At the r2SCAN with spin–orbit coupling level, electrons in BiSbTe2S (space group #160) (remark: The undoped crystal's own electrons and holes change the coefficient by 10 μV/K or more up to 10¹⁸ per cm³ at 300 K, up to 10¹⁹ at 600 K and up to 10¹⁹ at 900 K, and the second set's often at heavier doping and lower temperature too. Those values hang on the gap, and on giving electrons and holes the same relaxation time. r2SCAN usually makes a gap too narrow. HSE06 gives these bands a gap of 0.05 eV) shows a Seebeck coefficient (1e+18 cm⁻³ doping, 900 K) of -20 uV/K.
According to r2SCAN+rVV10, Rb3CaHg2Br9 (space group P-3m1) has a size of the Hg NMR quadrupolar coupling CQ of 1.17 MHz and a highest Hg NQR frequency of 0.583 MHz.
At the r2SCAN with spin–orbit coupling level, CrRh2Au (space group P4/mmm) shows an orbital moment μL of Cr for spins parallel to the c axis of 0.001 μB and an orbital magnetic moment of chromium with spins along the a axis of 0.024 μB.
According to r2SCAN with spin–orbit coupling, CaYCuTe2Se (space group #63) (remark: The undoped crystal's own electrons and holes change the coefficient by 10 μV/K or more up to 10¹⁹ per cm³ at 900 K, and the second set's often at heavier doping and lower temperature too. Those values hang on the gap, and on giving electrons and holes the same relaxation time. r2SCAN usually makes a gap too narrow. HSE06 gives these bands a gap of 1.01 eV) has an intrinsic S at T = 300 K (DOS scattering model) of 468 uV/K.
At the r2SCAN with spin–orbit coupling level, FeCuSb (space group #129) shows an orbital moment μL of Fe for spins parallel to the c axis of 0.064 μB, an orbital moment μL of Sb for spins parallel to the c axis of 0.005 μB, an orbital magnetic moment of iron with spins along the a axis of 0.078 μB and an orbital magnetic moment of antimony with spins along the a axis of 0.005 μB.
At the r2SCAN+rVV10 level, niobium arsenide (001) on top of silver gallium selenide (110) shows an interface dipole barrier of -0.10 eV.
At the r2SCAN+rVV10 level, yttrium monosilicide (010) on top of boron carbide (010) shows an interface dipole barrier of -2.21 eV.
According to r2SCAN with spin–orbit coupling, Fe2Rh5Ga (space group Pbam) has a magneto-crystalline anisotropy energy density K_MCA of 0.90 MJ/m³, a magnetocrystalline anisotropy energy of 0.31 meV per magnetic atom, an anisotropy field of 2.2 T, a hardness parameter κ of 1.03 and an upper bound on (BH)_max of 213 kJ/m³.
At the r2SCAN+rVV10 shifted to the HSE06 gap level, RuOF2 (space group #71) shows a n∞ of 3.09, a refractive index n (λ = 589 nm) of 4.49, a double refraction at long wavelengths of 3.815 and an optical anisotropy Δn (589 nm) of 7.855.
At the r2SCAN with HSE06 band edges level, lanthanum on the barium site in barium orthoarsenate (space group #166) (site 3a at 0 0 0, in the growth that favours it most) shows a ΔEf(q = +1) with the Fermi energy at the VBM of -2.91 eV, a ΔEf(q = 0) with the Fermi energy at the VBM of 2.29 eV and a ΔEf(q = -1) with the Fermi energy at the VBM of 6.04 eV.
At the r2SCAN meta-GGA level, Ba4Sr2Ca5 (space group C2/m) shows a magnetic moment of 0.0 Bohr magnetons per atom.
According to r2SCAN meta-GGA, Te2O5 (space group P21) has an rms atomic displacement of tellurium per Cartesian direction at 298 K of 0.071 Å and an rms atomic displacement of oxygen per Cartesian direction at 298 K of 0.093 Å.
According to HSE06 with spin–orbit coupling, holes in magnesium sulphide (space group #160) has a Seebeck coefficient (1e+18 cm⁻³ doping, 300 K) of 563 uV/K, a Seebeck coefficient (1e+19 cm⁻³ doping, 300 K) of 367 uV/K, a Seebeck coefficient (1e+20 cm⁻³ doping, 300 K) of 189 uV/K and a Seebeck coefficient (1e+21 cm⁻³ doping, 300 K) of 91 uV/K.
At the r2SCAN with HSE06 band edges level, a niobium self-interstitial in Wadsley–Roth Nb9O21(PO4) (space group #82) (remark: further charges may be stable; By its imaginary polar vibration the perfect crystal would distort at 0 K, and these numbers are for the undistorted form) shows an Ec − ε(5+/4+) of 0.63 eV.
According to r2SCAN meta-GGA, SrCa2Pd8Pt (space group R-3m) has a Pt-site Vzz of -18.2 ×10²¹ V/m² and an asymmetry parameter of the electric field gradient at Pt of 0.00.
According to r2SCAN with spin–orbit coupling, Mn2TiS4 (space group C2/m) has a magnetocrystalline anisotropy energy of 0.042 meV per magnetic atom.
At the r2SCAN with spin–orbit coupling level, Ti5FeIr4 (space group #123) shows an orbital moment μL of Fe for spins parallel to the c axis of 0.028 μB and an orbital magnetic moment of iron with spins along the a axis of 0.026 μB.
At the r2SCAN meta-GGA level, La2PtGe (space group #11) shows a Pt-site Vzz of 39.1 ×10²¹ V/m² and an asymmetry parameter of the electric field gradient at Pt of 0.19.
At the r2SCAN meta-GGA level, Y5ScAl3 (space group #189) shows an electronic density of states at the Fermi level N(EF) of 0.61 per eV per atom and an unrenormalised electronic heat capacity coefficient of 12.96 mJ/(mol K²).
At the r2SCAN with spin–orbit coupling level, ZrCrMn (space group Imma) shows an orbital magnetic moment of manganese with spins along the a axis of 0.005 μB, an orbital magnetic moment of zirconium with spins along the b axis of -0.007 μB and an orbital magnetic moment of manganese with spins along the b axis of 0.003 μB.
At the r2SCAN meta-GGA level, AgInSiS4 (space group #82) shows a polaron effective mass mp* (holes) of 1.5 mₑ.
According to r2SCAN with spin–orbit coupling, VMnB3 (space group #63) has an orbital moment μL of Mn for spins parallel to the c axis of 0.014 μB and an orbital magnetic moment of manganese with spins along the a axis of 0.016 μB.
According to r2SCAN with spin–orbit coupling, Ti2NbCo3 (space group #74) has a magneto-crystalline anisotropy energy density K_MCA of 0.0056 MJ/m³.
At the r2SCAN meta-GGA level, La5Ge6 (space group #65) shows an E_hull of 31 meV atom⁻¹, an E_coh per atom of 4.78 eV atom⁻¹, an electronic density of states at the Fermi level N(EF) of 0.52 per eV per atom and an unrenormalised electronic heat capacity coefficient of 13.4 mJ/(mol K²).